Calculated properties

When Ac4Pt3Te (Amm2, orthorhombic) is calculated with r2SCAN, the shear elastic modulus is 22 GPa and the tensile modulus is 59 GPa. When La2Pd4Al3 (Cmce, orthorhombic) is calculated with r2SCAN+rVV10, the shear elastic modulus is 33 GPa and the tensile modulus is 89 GPa. When cesium silver antimony chloride double perovskite is calculated with r2SCAN+rVV10, the shear elastic modulus is 12 GPa and the tensile modulus is 33 GPa. When Sc3Ru3BP2 (P-62m, hexagonal) is calculated with r2SCAN, the shear elastic modulus is 117 GPa and the tensile modulus is 290 GPa.